Q: What does PET-MAD-S 1.6 (machine-learned potential) give for TiMo₃C₂N₂ (I4/mmm) (remark: without LO-TO splitting)?
A: The ω_max(Γ) is 530 cm-1.

Q: What does HSE06 hybrid DFT give for Na₂Ba₂BiSb (P4̄m2)?
A: The computed minimum direct band gap is 1.501 eV.

Q: What does optB88-vdW give for HfAg₅ (P4/mmm) (remark: without LO-TO splitting)?
A: The ω_max(Γ) is 156 cm-1.

Task: estimate the HISS result for Ti₂CSi (P6₃/mmc) (+1.5% biaxial strain in the (0001) plane).
Answer: computed Eg 0.00 eV

Q: What does SevenNet-l3i5 (machine-learned potential) give for La₂Ni₂Al (Immm)?
A: The volume is 21.1 Å³ per atom.

Task: estimate the r²SCAN+rVV10 result for B₄P₃N (Imm2) (+2% biaxial strain in the (010) plane).
Answer: wavenumber of the lowest-lying optical phonon at the Brillouin zone centre (negative if imaginary) 84.99 cm-1

Task: estimate the rVV10 result for mercuric fluoride (HgF₂) (Pnma) (+1% uniaxial strain along [100]).
Answer: computed Eg 0.73 eV

Task: estimate the AM05 result for lanthanum hafnate (La₂Hf₂O₇) (C2/m).
Answer: formation energy from the elements -3.49 eV/atom

Q: What does r2SCAN meta-GGA give for RbNa4AuP2 (R-3m) (remark: without LO-TO splitting)?
A: The ω_max(Γ) is 311 cm-1.

Task: estimate the PET-OMat-S (machine-learned potential) result for CdPtNiZn (I4̄m2).
Answer: Hill shear modulus 40.07 GPa, Hill-averaged Young's modulus 109.7 GPa, elastic stiffness constant C11 168.5 GPa, elastic stiffness constant C12 120.7 GPa, elastic stiffness constant C13 124.2 GPa and elastic stiffness constant C33 180.3 GPa

Task: estimate the r2SCAN meta-GGA result for InAl₇N₅AsP₂ (Pm) (+2% uniaxial strain along [010]).
Answer: length of lattice vector a 5.958 Å, lattice constant b 3.520 Å, c-axis length 11.16 Å, density ρ 3.623 g/cm3, ⟨dNN⟩ 2.021 Å and shortest P–neighbor distance in the first coordination shell 2.236 Å

Task: estimate the SevenNet-l3i5 (machine-learned potential) result for Na₂LiN₉ (C2/m).
Answer: Hill shear modulus 8.01 GPa, Hill-averaged Young's modulus 22.07 GPa, frequency of the highest optical mode at Γ in the computed cell 2215 cm-1, excess enthalpy over a mechanical mixture of R3̄m NaN₃ and R3̄m LiN₃ 3.725 meV/atom, Poisson's ratio (Hill) 0.378 and longitudinal acoustic velocity (polycrystalline average) 4.776 km s⁻¹

Q: What does DFT (PBEsol) give for NbNiSi (I4/mmm)?
A: The intrinsic resistivity at 300 K is 27.3 uOhm cm.

Task: estimate the HSE06 hybrid DFT result for anti-ThCr2Si2-type La₂BiO₂ (+1.12% shear strain between [001] and [100]) (remark: without LO-TO splitting).
Answer: ω_max(Γ) 440 cm-1

Task: estimate the DFT (PBEsol) result for Ca₃MgAg₂ (P4/mmm).
Answer: computed Eg 0.00 eV

Task: estimate the r2SCAN meta-GGA result for YLu₃S₈ (P1).
Answer: length of lattice vector a 4.851 Å, lattice constant b 7.648 Å, c-axis length 8.350 Å, density ρ 5.487 g/cm3 and ⟨dNN⟩ 2.483 Å

Task: estimate the DFT (PBEsol) result for NiAl₄Ge (P4/mmm).
Answer: bulk modulus K 95 GPa

Q: What does r2SCAN meta-GGA give for chalcopyrite CuBSe₂?
A: The bulk modulus K is 98 GPa.

Q: What does r2SCAN meta-GGA give for KSrSCl (R3m) (remark: without LO-TO splitting)?
A: The ω_max(Γ) is 224 cm-1.

Q: What does DFT (PBEsol) give for Hf₂Ti₂C (P3̄m1)?
A: The wavenumber of the lowest-lying optical phonon at the Brillouin zone centre (negative if imaginary) is 79.12 cm-1.

Task: estimate the OFR2 result for ordered TaW₀.₅Mo₀.₅ (P4/mmm).
Answer: volume 16.5 Å³ per atom

Q: What does PET-MAD-S 1.6 (machine-learned potential) give for Pb7S2SeTe4 (R3m)?
A: The Hill shear modulus is 22.75 GPa, the Hill-averaged Young's modulus is 58.28 GPa, the elastic stiffness constant C11 is 72.92 GPa, the elastic stiffness constant C12 is 24.95 GPa, the elastic stiffness constant C13 is 35.05 GPa and the elastic stiffness constant C33 is 63.06 GPa.

Task: estimate the r2SCAN meta-GGA result for SrPt₂Al₉ (P6/mmm) (on the lattice of SrCo2Al9).
Answer: ⟨dNN⟩ 2.540 Å and mean distance between the platinum site and the 9 closest atoms 2.507 Å

Q: What does HSE06 hybrid DFT give for MgCdPt₂In₂ (P4̄m2) (+2% biaxial strain in the (001) plane, other dimensions held)?
A: The computed Eg is 0.00 eV.